Simulation summary

Task: estimate the r2SCAN meta-GGA result for Nb$_{\mathrm{Ta}}$ in rock-salt TaC (1 of 16 replaced).
Answer: density of states within about 0.4 eV of the Fermi level 0.291 states/eV per atom

Q: What does DFT-LDA give for ScNbIr₆B [#216]?
A: The density of states within about 0.4 eV of the Fermi level is 0.425 states/eV per atom.

Task: estimate the r2SCAN meta-GGA result for ZnAg$_3$ [P6$_3$/mmc] (remark: doubtful).
Answer: density of states within about 0.4 eV of the Fermi level 0.246 states/eV per atom

Task: estimate the DFT (PBEsol) result for Sn$_{\mathrm{As}}$ in rock-salt LaAs (Sn doping level: 6.25%) (remark: doubtful).
Answer: density of states within about 0.4 eV of the Fermi level 0.266 states/eV per atom